(10$\bar{1}$3) NiCuBi$_2$ surface (P$\bar{3}$m1), no spin; r2SCAN meta-GGA; specific surface energy: 0.7 J m⁻²